Computed values

Task: estimate the PBE0@PBE result for a two-dimensional (2D) nanosheet of MgCdCl₄ (P2/c) (2L).
Answer: ionization potential 9.31 eV

Q: What does PBE+D3 give for the (100) surface of CuGaS2 (Pmn21) (7.5 Å film)?
A: The ionization potential is 5.34 eV.